Computed values

According to PBE0, Mg₃O₄Zn [P4/mmm] has a theoretical VBM–CBM gap of 5.44 eV.